Crystal; Symmetry; System; Theory; Remark; Energy of substitution [eV]
TaWS2Se2; R3m; Te substituting for Se (next to 3 W), 1 in 8; rVV10; -; 0.79
RuNiCu; P3m1; Ir substituting for Ru, 1 in 9; r2SCAN; -; -0.43
PbTe2; I4/mcm; Br substituting for Te, 1 in 16; mBEEF; -; -0.49
PdCo2Ti8Sb4; C2; Hf_Ti, 1 in 16; vdW-DF3-opt2; doubtful: it includes the strain energy of another functional's geometry; 0.08
Al2NP; Pmc21; C substituting for N, 1 in 16; r2SCAN; -; 2.96
SnGaCo; F-43m; Pb_Ga, 1 in 8; PET-MAD-S 1.6 (machine-learned potential); -; 0.90
Ti2MnPt2CuAl2; P-4m2; Ge substituting for Al, 1 in 8; rev-vdW-DF2; doubtful: it includes the strain energy of another functional's geometry; 1.43
HgCd6Se7; R3m; Mg_Cd (site 4 of 6), 1 in 18; HSE06; -; -1.27